N vacancy near the interface of Si₃N₄ deposited on the polar faces of Al₀.₂₅Ga₀.₇₅N, 5.3 Å into amorphous Si₃N₄ from interface 2 (N face, (0001̄), of Al₀.₂₅Ga₀.₇₅N), site bonded to 3 Si
functional: r²SCAN
remark: one site in one model; a metastable level in HSE06; a lower state of another sort isn't counted; the same calculation in HSE06 missed its lab check
thermodynamic charge transition level ε(0/-1) referenced to the Al₀.₂₅Ga₀.₇₅N valence band maximum: 2.37 eV

H interstitial near the Al₂O₃/Al₀.₂₅Ga₀.₇₅N(0001) interface, a-Al₂O₃ on Ga-face Al₀.₂₅Ga₀.₇₅N(0001), interface 1, 5.0 Å into the a-Al₂O₃, 1 O neighbours for q = +1, 2 Al for q = -1
functional: r²SCAN
remark: one site in one model; one charge is only metastable; the H stays a proton, with its electrons on the stack's own atoms; the same calculation in HSE06 missed its lab check
thermodynamic charge transition level ε(+1/0) referenced to the Al₀.₂₅Ga₀.₇₅N valence band maximum: 4.07 eV